{"formula": "adsorbate-free Cu (100) facet", "case": "surface Cu atom (bonded to 8 Cu, and to F of the adsorbate; 0.1 Å above the adsorbate-free surface's top heavy atom; one of 4 alike) beside reacted XeF2 (split into Xe (on Cu) and 2 × F (on Cu)), θ = 0.99 nm⁻²", "xc": "r²SCAN ΔSCF on r²SCAN+rVV10 geometries", "remark": "its lab check passed, but had no case like this; other products may be lower", "Cu 2p3/2 binding energy (referenced to the Fermi level, calibrated to one measured line) [eV]": 932.17, "Cu 2p3/2 chemical shift referenced to the substrate's own Cu 2p3/2 line [eV]": -0.63, "initial-state term of ΔEB(Cu 2p3/2) relative to the substrate line [eV]": -0.76, "screening component of the substrate-referenced copper 2p3/2 binding-energy shift [eV]": 0.13}